According to r²SCAN, orthorhombic Ge5Pb3 [#38] has a density of 6.927 g/cm³, a mean distance to the nearest neighbour of 2.602 Å, a lattice constant a of 4.360 Å, a lattice constant b of 8.602 Å, a lattice constant c of 12.59 Å and a mean distance from the Pb site to its 4 nearest neighbours of 2.777 Å.

According to r²SCAN, trigonal CaGa2Pd2Sr [#164] has a density of 5.878 g/cm³, a mean distance to the nearest neighbour of 2.774 Å, a lattice constant a of 4.397 Å, a lattice constant c of 8.096 Å and a mean distance from the Pd site to its 3 nearest neighbours of 2.539 Å.

According to r²SCAN, cubic AgCl6Cs2Rh [#225] has a density of 4.343 g/cm³, a mean distance to the nearest neighbour of 2.659 Å, a lattice constant a of 10.18 Å and a mean distance from the Ag site to its 6 nearest neighbours of 2.705 Å.

At the PBEsol level, monoclinic NPY10 [#10] shows a density of 4.673 g/cm³, a mean distance to the nearest neighbour of 2.985 Å, a lattice constant a of 6.288 Å, a lattice constant b of 3.574 Å, a lattice constant c of 14.92 Å and a β of the conventional cell of 98.30 °.

At the r²SCAN level, cubic F6RbTc [#225] shows a density of 2.413 g/cm³, a mean distance to the nearest neighbour of 1.991 Å and a lattice constant a of 9.355 Å.

At the rVV10 level, rhombohedral manganese disulfide [#166] shows a density of 3.527 g/cm³, a mean distance to the nearest neighbour of 2.355 Å, a lattice constant a of 3.368 Å, a lattice constant c of 17.12 Å and a mean distance from the Mn site to its 6 nearest neighbours of 2.355 Å. Experimentally, MnS2 (hauerite (pyrite type), Pa-3) has a density of 3.444 g/cm³ (calculated from lattice constants, X-ray cell).

According to PBEsol, Al [Fm-3m] has a density of 2.769 g/cm³, a mean distance to the nearest neighbour of 2.839 Å, a lattice constant a of 4.015 Å and a mean distance from the Al site to its 12 nearest neighbours of 2.839 Å. In the lab, it shows a density of 2.7 g/cm³ (cast) and a = 4.04 Å.

According to r²SCAN, monoclinic AsCa2LiNaP [#6] (m/n superlattice, m = 2, n = 2) has a density of 2.378 g/cm³, a mean distance to the nearest neighbour of 2.822 Å, a lattice constant a of 6.710 Å, a lattice constant b of 4.763 Å, a lattice constant c of 9.440 Å and a β of the conventional cell of 90.03 °.

According to HSE06, CaZrGeO5 [C2/c] has a density of 4.377 g/cm³, a mean distance to the nearest neighbour of 1.879 Å, a lattice constant a of 6.882 Å, a lattice constant b of 9.130 Å, a lattice constant c of 7.478 Å and a β of the conventional cell of 113.5 °.

According to PBEsol, MnIr2Al3 [P4/mmm] has a density of 11.08 g/cm³, a mean distance to the nearest neighbour of 2.554 Å, a lattice constant a of 2.947 Å, a lattice constant c of 8.974 Å and a mean distance from the Ir site to its 8 nearest neighbours of 2.582 Å.

According to HSE06, Ag2BiSbSe4 [P2/m] has a density of 7.334 g/cm³, a mean distance to the nearest neighbour of 2.879 Å, a lattice constant a of 7.021 Å, a lattice constant b of 4.133 Å, a lattice constant c of 7.145 Å and a β of the conventional cell of 109.6 °.

According to r²SCAN, orthorhombic Hg4S3Te [#38] has a density of 7.526 g/cm³, a mean distance to the nearest neighbour of 2.601 Å, a lattice constant a of 4.306 Å, a lattice constant b of 8.628 Å, a lattice constant c of 12.19 Å and a mean distance from the Hg site to its 4 nearest neighbours of 2.643 Å.

At the r²SCAN level, rhombohedral IrPt3Rh4 [#166] shows a density of 17.18 g/cm³, a mean distance to the nearest neighbour of 2.727 Å, a lattice constant a of 5.460 Å, a lattice constant c of 13.36 Å, a mean distance from Ir to its 12 nearest neighbours of 2.729 Å and a mean distance from Pt to its 12 nearest neighbours of 2.729 Å.

At the r²SCAN level, tetragonal Hg4Se2Te3Zn [#119] shows a density of 7.383 g/cm³, a mean distance to the nearest neighbour of 2.702 Å, a lattice constant a of 4.479 Å, a lattice constant c of 31.58 Å and a mean distance from the Zn site to its 4 nearest neighbours of 2.668 Å.

According to PBEsol, La2GdAl3Te6 [P1] has a density of 6.477 g/cm³, a mean distance to the nearest neighbour of 2.850 Å, a lattice constant a of 6.135 Å, a lattice constant b of 7.588 Å, a lattice constant c of 7.589 Å and a mean distance from La to its 9 nearest neighbours of 3.240 Å.

According to r²SCAN, cubic AlPdSn [#216] has a density of 7.147 g/cm³, a mean distance to the nearest neighbour of 2.669 Å, a mean distance from Al to its 4 nearest neighbours of 2.669 Å and a mean distance from Sn to its 4 nearest neighbours of 2.669 Å.